Calculated properties

* adsorbed O atom on O-precovered Rh(211), precoverage 5.6 × 10¹⁴ cm⁻², slab cell with a surface area of 1.78 nm²: optB88-vdW//rev-vdW-DF2 (remark: the same calculation in rev-vdW-DF2 missed its lab check on clean surfaces; the layer rearranges into a higher form than its reference, and a lower one may exist) reaction energy of formation from gaseous H₂O and gaseous H₂ 0.76 eV